[r2SCAN meta-GGA] crystalline Pt3Ni on an a-HfO2 substrate, interfacial oxygen 2 nm⁻² (remark: a learned potential made the glass; this method failed its lab check): effective workfunction Φ_eff = 5.459 eV
[r2SCAN meta-GGA] BaTa on an a-SiO2 substrate (remark: a learned potential made the glass): effective workfunction Φ_eff = 2.811 eV, vacuum work function of the separated metal slab = 2.252 eV
[r2SCAN meta-GGA] largely disordered Ba3Nb on an a-HfSiO4 substrate, interfacial oxygen 2 nm⁻² (remark: a learned potential made the glass; this method failed its lab check): effective workfunction Φ_eff = 3.750 eV
[r2SCAN meta-GGA] Mo3Zr on an a-Al2O3 substrate (remark: a learned potential made the glass; this method failed a lab check: effective work function on HfO₂): effective workfunction Φ_eff = 3.693 eV
[r2SCAN meta-GGA] crystalline TiAlC2 on an a-ZrO2 substrate, interfacial oxygen 4.5 nm⁻² (remark: a learned potential made the glass; this method failed its lab check): effective workfunction Φ_eff = 3.841 eV
[r2SCAN meta-GGA] crystalline CdW on an a-ZrO2 substrate (remark: a learned potential made the glass; this method failed its lab check): effective workfunction Φ_eff = 3.648 eV
[r2SCAN meta-GGA] crystalline Au3Ni on amorphous HfO2 with 4.5 O/nm² between them (remark: a learned potential made the glass; this method failed its lab check): effective workfunction Φ_eff = 6.307 eV
[r2SCAN meta-GGA] crystalline Ti3MoN4 on an a-ZrO2 substrate (remark: a learned potential made the glass; this method failed its lab check): effective workfunction Φ_eff = 3.652 eV
[r2SCAN meta-GGA] La3Pt on amorphous Al2O3 (remark: a learned potential made the glass; this method failed a lab check: effective work function on HfO₂): effective workfunction Φ_eff = 3.411 eV
[r2SCAN meta-GGA] crystalline Nb3AlN4 on an a-ZrO2 substrate, interfacial oxygen 2 nm⁻² (remark: a learned potential made the glass; this method failed its lab check): effective workfunction Φ_eff = 4.086 eV
[r2SCAN meta-GGA] crystalline Pt on an a-ZrO2 substrate, interfacial oxygen 2 nm⁻² (remark: a learned potential made the glass; this method failed its lab check): effective workfunction Φ_eff = 5.574 eV
[r2SCAN meta-GGA] RuSc on amorphous Al2O3 (remark: a learned potential made the glass; this method failed a lab check: effective work function on HfO₂): effective workfunction Φ_eff = 3.607 eV
[r2SCAN meta-GGA] crystalline Ta3Pd on amorphous ZrO2 (remark: a learned potential made the glass; this method failed its lab check): effective workfunction Φ_eff = 3.729 eV
[r2SCAN meta-GGA] crystalline AlTc on an a-HfO2 substrate (remark: a learned potential made the glass; this method failed its lab check): effective workfunction Φ_eff = 3.977 eV
[r2SCAN meta-GGA] FeNi on an a-SiO2 substrate (remark: a learned potential made the glass): effective workfunction Φ_eff = 4.358 eV, vacuum work function of the separated metal slab = 4.372 eV, W_sep (unrelaxed) = 1.113 J/m²
[r2SCAN meta-GGA] crystalline Zr3TaC4 on an a-HfO2 substrate (remark: a learned potential made the glass; this method failed its lab check): effective workfunction Φ_eff = 4.067 eV
[r2SCAN meta-GGA] crystalline Mo3Tc on an a-ZrO2 substrate, interfacial oxygen 7 nm⁻² (remark: a learned potential made the glass; this method failed its lab check): effective workfunction Φ_eff = 4.377 eV
[r2SCAN meta-GGA] largely disordered Ba3Re on an a-HfO2 substrate, interfacial oxygen 7 nm⁻² (remark: a learned potential made the glass; this method failed its lab check): effective workfunction Φ_eff = 3.429 eV
[r2SCAN meta-GGA] Al3Ti on an a-ZrO2 substrate (remark: a learned potential made the glass; this method failed a lab check: effective work function on HfO₂): effective workfunction Φ_eff = 3.676 eV
[r2SCAN meta-GGA] crystalline Mo3NbN4 on an a-Al2O3 substrate, interfacial oxygen 7 nm⁻² (remark: a learned potential made the glass; this method failed its lab check): effective workfunction Φ_eff = 4.291 eV
[r2SCAN meta-GGA] La3Ti on an a-Al2O3 substrate (remark: a learned potential made the glass; this method failed a lab check: effective work function on HfO₂): effective workfunction Φ_eff = 3.414 eV
[r2SCAN meta-GGA] crystalline NiRu on an a-HfO2 substrate, interfacial oxygen 7 nm⁻² (remark: a learned potential made the glass; this method failed its lab check): effective workfunction Φ_eff = 5.503 eV
[r2SCAN meta-GGA] Y3Co on an a-SiO2 substrate (remark: a learned potential made the glass): effective workfunction Φ_eff = 3.206 eV, vacuum work function of the separated metal slab = 2.864 eV
[r2SCAN meta-GGA] crystalline Ti3TaC4 on an a-Al2O3 substrate, interfacial oxygen 7 nm⁻² (remark: a learned potential made the glass; this method failed its lab check): effective workfunction Φ_eff = 4.266 eV
[r2SCAN meta-GGA] crystalline VN on an a-ZrO2 substrate, interfacial oxygen 7 nm⁻² (remark: a learned potential made the glass; this method failed its lab check): effective workfunction Φ_eff = 5.334 eV
[r2SCAN meta-GGA] crystalline HfTaN2 on amorphous ZrO2 with 7 O/nm² between them (remark: a learned potential made the glass; this method failed its lab check): effective workfunction Φ_eff = 4.040 eV
[r2SCAN meta-GGA] crystalline Nb3TaN4 on an a-Al2O3 substrate, interfacial oxygen 4.5 nm⁻² (remark: a learned potential made the glass; this method failed its lab check): effective workfunction Φ_eff = 5.268 eV
[r2SCAN meta-GGA] Sc3Nb on an a-ZrO2 substrate (remark: a learned potential made the glass; this method failed a lab check: effective work function on HfO₂): effective workfunction Φ_eff = 3.609 eV
[r2SCAN meta-GGA] crystalline TiN on an a-HfSiO4 substrate, interfacial oxygen 2 nm⁻² (remark: a learned potential made the glass; this method failed its lab check): effective workfunction Φ_eff = 4.676 eV
[r2SCAN meta-GGA] largely disordered Ca3Ni on an a-HfO2 substrate (remark: a learned potential made the glass; this method failed its lab check): effective workfunction Φ_eff = 3.412 eV
[r2SCAN meta-GGA] Hf3Ca on an a-SiO2 substrate (remark: a learned potential made the glass): effective workfunction Φ_eff = 3.025 eV, vacuum work function of the separated metal slab = 2.656 eV, W_sep (unrelaxed) = 2.814 J/m²
[r2SCAN meta-GGA] crystalline CrNb on an a-Al2O3 substrate, interfacial oxygen 2 nm⁻² (remark: a learned potential made the glass; this method failed its lab check): effective workfunction Φ_eff = 3.964 eV